compound & method & remark & result \\
\hline
single Cu adatom on Sn-substituted Ru(0001) (Sn in 1/4 of the top layer) & RPBE & not checked against measurements; the added element's arrangement is assumed & hopping diffusion barrier in the easiest direction 0.515 eV \\
Cu adatom on Cu(110), ε$_{biax}$ = +3% & RPBE & not checked against measurements & hopping diffusion barrier in the easiest direction 0.232 eV; hopping diffusion barrier in the second easiest direction 1.011 eV; barrier for exchange with a surface atom 0.337 eV \\